Simulation summary

| compound | space group | method | directionally averaged hole effective mass (harmonic mean) [m_e] | Hill shear modulus [GPa] | modulus of elasticity (Hill average) [GPa] | elastic stiffness c11 [GPa] | elastic stiffness c12 [GPa] |
|---|---|---|---|---|---|---|---|
| Hf2Sn2PtS10 | P-3m1 | rVV10 | 1.575 | 24.77 | 61.74 | 137.7 | 33.88 |